ordered Sc0.125Ga0.875N (Cm, #8), Ga-on-N antisite defect, Wyck. 2a, frac. coords. 0.69 0 0.0 | DD-RSH-CAM (remark: further charges may be stable) | (+4/+1) level relative to the valence band maximum 2.01 eV | (+4/+1) level's depth below the conduction band minimum 1.75 eV | (+1/0) level relative to the valence band maximum 2.33 eV | (+1/0) level's depth below the conduction band minimum 1.43 eV | (0/-1) level relative to the valence band maximum 3.06 eV | (0/-1) level's depth below the conduction band minimum 0.71 eV